DFT results

Crystal  Case  Theory  r(O–H) for the most positive H [Å]  E_ZPE [kJ mol⁻¹]  Coordination number of Fe
[Fe(CN)3(H2O)3] in water  octahedral, doublet, ligand bound by 3 C; ligand, in any protonation state: cyanide  B3LYP-D4/C-PCM with no outer waters  0.972  266.8  6